Crystal & Symmetry & System & Theory & Remark & Result \\
\hline
(11-20)-oriented CoAg2Cu3 surface & #164 & 8.0 Å film & HSE12s & doubtful: the cells may be in different spin or electronic states, so their differences needn't come from the stated change & work function φ 4.1 eV \\
Zr4PdAg & #123 & neutral Zr vacancy (VZr) (13-fold site), 24-atom cell, from the pure elements & r2SCAN meta-GGA & - & defect formation enthalpy ΔHf 3.1 eV \\
ZrSnS4 & #15 & sheet, 2 layers & PET-OMat-S+D3(BJ) (machine-learned potential) & - & cleavage energy Ecl 0.4 J m⁻² \\
stannite-type Cu2CdSiTe4 & - & As atom occupying a Cd lattice site (AsCd), 1 in 4 & HSE06 hybrid DFT & - & computed HOMO-LUMO gap 0.000 eV \\
Ti5VN3 & #65 & - & HSE06 hybrid DFT & - & density of states within about 0.4 eV of the Fermi energy 0.380 states/eV per atom \\
K2TeI2Br2 & #69 & - & PET-MAD-S 1.6 (machine-learned potential) & - & vt (polycrystal) 1.181 km s⁻¹; Debye temperature from elastic constants 115.4 K \\
(110)-oriented Sc3RuPt2 surface & #123 & 4.6 Å film & HSE06 hybrid DFT & doubtful: it includes the strain energy of another functional's geometry & γ_surf 1.6 J m⁻² \\
CoPd3Si4 & #6 & Ni atom occupying a Co lattice site (NiCo), 1 in 4 & HSE06 hybrid DFT & - & density of states within about 0.4 eV of the Fermi energy 0.204 states/eV per atom \\
Sc4RuCu2Zn & #166 & neutral Ru vacancy (VRu), 32-atom cell & DFT (PBEsol) & - & density of states within about 0.4 eV of the Fermi energy 0.775 states/eV per atom \\
MgNi6Ga8 & R-3 & neutral Mg-on-Ga antisite (6-fold site), 30-atom cell & DFT (PBEsol) & - & density of states within about 0.4 eV of the Fermi energy 0.354 states/eV per atom \\
Rb2NiBr4Cl2 & I4/mmm & (101) surface, 5.8 Å film & r²SCAN+rVV10 & - & valence band maximum below the vacuum level 6.2 eV \\
Fe7Co2 & #164 & - & vdW-DF2 & - & density of states within about 0.2 eV of the Fermi energy 0.418 states/eV per atom; degree of spin polarisation around EF -15.93 %; highest spin moment of any atom 2.650 μB \\
CoNiSi2 & #4 & - & r2SCAN meta-GGA & - & cell parameter a 4.410 Å; b 4.416 Å; lattice parameter c 4.419 Å; D_calc 6.706 g/cm3; average nearest-neighbor distance 2.312 Å; conventional unit cell angle β 90.25 deg \\
La5AgIn4 & P4/mmm & (110) surface, 7.8 Å film & r²SCAN+SOC & - & work function φ 3.1 eV \\
(11-20)-oriented MnRhAs surface & #186 & 8.1 Å film & r2SCAN meta-GGA & - & computed energy band gap 0.0 eV \\
V6Pd3NiAg2 & #12 & - & r2SCAN meta-GGA & - & average volume per atom 14 Å³/atom \\
Mo3Ru2Ni & #187 & - & MACE-MPA-0 (machine-learned potential) & - & bulk modulus K 274 GPa \\
TiMn4Te4 & #87 & - & DFT (PBEsol) & doubtful & ΔHf -0.2 eV atom⁻¹ \\
ScAlN2 & #25 & neutral N vacancy (VN) (site 6 of 6), 48-atom cell & r2SCAN meta-GGA & - & computed maximum bandgap in the neighbourhood of the Fermi energy 0.724 eV; computed HOMO-LUMO gap 0.000 eV \\
cubic In2Ge2O7 & - & Rh atom occupying a Ge lattice site (RhGe), 1 in 8 & HSE06 hybrid DFT & - & computed HOMO-LUMO gap 1.620 eV; net μ_spin per cell 1 μB; highest spin moment of any atom 0.653 μB \\
SrMgGaGe2 & I-4m2 & (100) surface, 8.6 Å film & DFT (PBEsol) & - & average nearest-neighbor distance 2.754 Å; geometric slab thickness excluding atomic radii 6.782 Å; smallest interatomic separation 2.540 Å \\
UPd2Ge2 & I4/mmm & (100) surface, 8.2 Å film & DFT (PBEsol) & not the ground state & γ_surf 1.7 J m⁻² \\
(10-10)-oriented GdCuCd surface & #189 & 19.2 Å film & DFT (PBEsol) & - & computed energy band gap 0.0 eV \\
CsCaMnCl6 & #5 & - & DFT (PBEsol) & doubtful & me* 4.80 m_0 \\